DFT results

Q: What does r2SCAN give for oxygen vacancy near the a-La₂O₃/a-HfO₂ interface (at a depth of 4.3 Å in amorphous HfO₂ from interface 1, 3-fold coordinated by Hf) (remark: one site in one model; shallow levels aren't counted; a nearby site is lower; a lower state of another sort isn't counted; includes a wider rearrangement of the stack; a lower structure may be missing)?
A: The stable defect charge at E_F − E_V = 0, with E_V that of a-La₂O₃ is 2 e and the defect charge state with the Fermi level at the conduction band edge of amorphous La₂O₃ is 0.00 e.

Task: estimate the HSE06 result for oxygen vacancy near the a-La₂O₃/a-SiO₂ interface (in the amorphous SiO₂, 0.3 Å away from interface 1) (remark: one site in one model; shallow levels aren't counted).
Answer: stable defect charge at E_F − E_V = 0, with E_V that of a-La₂O₃ 2 e and defect charge state with the Fermi level at the conduction band edge of amorphous La₂O₃ 0.00 e